Calculated properties

HISS predicts that the (110) Co₂Cu₂Ni surface [No. 107] (thickness t = 3.5 Å) has a calculated band gap of 0.0 eV.